DFT results

When a CsCl-type NiAl bicrystal with Al-for-Ni substitution at its Σ5 (310)[001] symmetric tilt boundary (solute concentration per unit boundary area: 1.29 nm⁻²) is calculated with RPBE (remark: not checked against measurements), the segregation energy from the same sort of site in bulk NiAl (negative if bound) (most stable site) is -0.88 eV.